Calculations on a 5-atom Mo cluster on bare GaN(10-10) (lowest form found, unreacted with the surface) with rev-vdW-DF2 (remark: the same calculation in r2SCAN+rVV10 missed its lab check; the intact adatom is only metastable; rests on an intact structure that is metastable against reacting with the surface) yield a detachment energy of one atom to an isolated adatom of 2.18 eV.

Calculations on 4-atom Mn nanocluster on adsorbate-free beta-Mo₂N(001) (most stable structure located, not reacted with the substrate) with r²SCAN+rVV10 (remark: this method missed its lab check; rests on an intact structure that is metastable against reacting with the surface; the slab's magnetism may be an artefact; a cluster changed between flat and heaped in this method; its magnetic state differs between methods) yield a detachment energy of one atom to an isolated adatom of 0.84 eV.